Computed values

[PET-OMAD-S (machine-learned potential)] Zr2Ta3C3Si2 in No. 160: lowest zone-centre optic mode frequency (negative when imaginary) = 31.42 1/cm
[PET-OMAD-S (machine-learned potential)] zinc-blende SiGe in F-43m, +2% uniaxial strain along [111]: lowest zone-centre optic mode frequency (negative when imaginary) = 392.6 1/cm